First-principles data

Crystal & System & Method & Remark & Total electron-impact ionization cross section at 70 eV [Å²] & Total electron-impact ionization cross section at 100 eV [Å²] & Total electron-impact ionization cross section at 200 eV [Å²] & Total electron-impact ionization cross section at 500 eV [Å²] & Total electron-impact ionization cross section at 1000 eV [Å²] \\
\hline
gaseous SiCl2(NEtMe) & name: dichloro(ethylmethylamido)silicon & binary-encounter-Bethe (BEB) theory on G0W0 levels//ωB97X-D3(BJ) & not checked against measurements & 21.1 & 20.3 & 15.7 & 9.05 & 5.44 \\
gaseous GeH2 & name: germylene & binary-encounter-Bethe (BEB) theory on G0W0 levels//ωB97X-D3(BJ) & not checked against measurements & 4.99 & 4.48 & 3.18 & 1.71 & 0.998 \\
gaseous Se(OH)2 & name: dihydroxoselenium & binary-encounter-Bethe (BEB) theory on G0W0 levels//ωB97X-D3(BJ) & not checked against measurements & 8.04 & 7.93 & 6.45 & 3.87 & 2.36 \\
gaseous SnEtCl2 & name: dichloro(ethyl)tin & binary-encounter-Bethe (BEB) theory on G0W0 levels//ωB97X-D3(BJ) & not checked against measurements & 17.1 & 16.2 & 12.3 & 6.95 & 4.15 \\
gaseous La(NH2)(OEt)2 & name: amidodiethoxolanthanum & binary-encounter-Bethe (BEB) theory on Hartree-Fock orbitals with an ωB97M-V threshold & not checked against measurements & 21.9 & 21.6 & 17.5 & 10.4 & 6.32 \\
gaseous WCl4(NH2) & name: amidotetrachlorotungsten & binary-encounter-Bethe (BEB) theory on G0W0 levels//ωB97X-D3(BJ) & not checked against measurements & 21.6 & 20.7 & 16.1 & 9.27 & 5.57 \\
gaseous IrBr3 & name: iridium tribromide & binary-encounter-Bethe (BEB) theory on G0W0 levels//ωB97X-D3(BJ) & not checked against measurements & 19.1 & 18.0 & 13.7 & 7.84 & 4.70 \\
gaseous WF4Cl & name: chlorotetrafluorotungsten & binary-encounter-Bethe (BEB) theory on G0W0 levels//ωB97X-D3(BJ) & not checked against measurements & 11.4 & 11.9 & 10.5 & 6.72 & 4.23 \\
gaseous GeMe3(NHMe) & name: trimethyl(methylamino)germane & binary-encounter-Bethe (BEB) theory on G0W0 levels//ωB97X-D3(BJ) & not checked against measurements & 19.3 & 18.5 & 14.4 & 8.27 & 4.97 \\
gaseous WF & name: tungsten monofluoride & binary-encounter-Bethe (BEB) theory on G0W0 levels//ωB97X-D3(BJ) & not checked against measurements & 7.77 & 7.54 & 6.09 & 3.67 & 2.25 \\
gaseous MgCl(OtBu) & name: (tert-butoxo)chloromagnesium & binary-encounter-Bethe (BEB) theory on G0W0 levels//ωB97X-D3(BJ) & not checked against measurements & 19.6 & 18.9 & 14.8 & 8.61 & 5.20 \\
gaseous ZrCl3(NC4H8) & name: trichloro(pyrrolidino)zirconium & binary-encounter-Bethe (BEB) theory on G0W0 levels//ωB97X-D3(BJ) & not checked against measurements & 27.4 & 26.5 & 20.7 & 12.0 & 7.24 \\